Calculations on the (010) surface of Ti4Mo [P21/m] (8.7 Å film) with MACE-MPA-0 (machine-learned potential) yield a γ_surf of 1.66 J/m^2.
With GGA-PBEsol, we obtain for the (110) face of MnIr4 [I4/m] (thickness t = 4.2 Å) (remark: not the ground state) a γ_surf of 3.54 J/m^2.